1. O2 interstitial in melt-quenched amorphous InGaZnO4 (quench rate: 3 K/ps), site bordering a void, geometry at charge 0: spin-triplet O2, both O atoms without metal bonds: HSE06 (relaxed in HSE06) (remark: a learned potential made the glass; not checked against measurements, and a related check on crystals missed; one site in one model) (0/-2) defect level below the bottom of the conduction band 0.62 eV, (0/-1) defect level below the bottom of the conduction band 0.47 eV, (-1/-2) defect level below the bottom of the conduction band 0.78 eV